{"formula": "Ca15Ag16Zn(PO4)16", "sg": "P1", "xc": "r2SCAN", "atomic volume [Å3/atom]": 12.3}
{"formula": "Nb6I13F", "sg": "Cc", "xc": "HSE06", "computed bandgap [eV]": 0.91}
{"formula": "Ba2ScTeO6", "sg": "Fm-3m", "xc": "r2SCAN", "formation energy from the elements [eV atom⁻¹]": -2.66}
{"formula": "K2SeS4", "sg": "P-1", "xc": "HSE06+D3", "net magnetic moment μ [μB/atom]": 0.00}
{"formula": "TlPr7V4O16(AsO4)4", "sg": "I-42m", "xc": "r2SCAN", "atomic volume [Å3/atom]": 14.5}
{"formula": "Zr2Ru2C3", "sg": "C2/m", "xc": "PBE0", "formation energy from the elements [eV atom⁻¹]": -0.47}
{"formula": "La23MoO24(O2)12", "sg": "Pm", "xc": "r2SCAN", "ρ [g/cc]": 6.09, "cohesive energy per atom [eV atom⁻¹]": 6.27}
{"formula": "NaLi2In4Rh5F30", "sg": "P-3", "xc": "HSE06", "computed bandgap [eV]": 3.12}